DFT results

## nickel stannate (NiSnO₃) (R-3)
WC results
net spin moment: 0.4 μB/atom

## W-Rh-Co compound WRh₂Co (Ama2)
r²SCAN results
net spin moment: 0.3 μB/atom

## Nb-W compound NbW, film with its surfaces parallel to the (111) planes, about 7 Å thick, with V for the outermost Nb
r²SCAN+SOC results
net spin moment: 0.6 μB/atom

## MnCoTe₂ (manganese cobalt telluride) (P-4m2)
rVV10+SOC results
remark: doubtful
net spin moment: 0.6 μB/atom

## L21 GdCu₂In, (110)-oriented surface, 7.0 Å film
HSE results
net spin moment: 1.9 μB/atom

## Ag2CrBr6 (R-3)
optB88-vdW results
remark: doubtful: the smearing may have much effect on the result
net spin moment: 0.3 μB/atom

## plutonium ditelluride (PuTe₂) (P4/nmm), (001)-oriented surface, 8.7 Å film
HSE results
net spin moment: 1.7 μB/atom

## Co-Cu compound Co₃Cu, film with its surfaces parallel to the (11-20) planes, about 7 Å thick ({110} on the underlying cubic axes), with Pd for the outermost Cu
AM05 results
net spin moment: 1.3 μB/atom

## Ti-Co-Cu compound Ti₃Co₂Cu (P-3m1), (10-10)-oriented surface, 3.6 Å film
r²SCAN results
remark: doubtful
net spin moment: 0.2 μB/atom

## Co-Ag-Cu compound CoAgCu₄ (P4mm), (110)-oriented surface, 5.5 Å film
HSE results
net spin moment: 0.4 μB/atom

## IrNiO₄ (iridium nickel oxide) (I4₁md), (110)-oriented surface, 4.4 Å film
GGA-PBEsol results
remark: doubtful
net spin moment: 0.1 μB/atom

## Zr-Fe compound Zr₃Fe (P4/mmm)
TM results
net spin moment: 0.2 μB/atom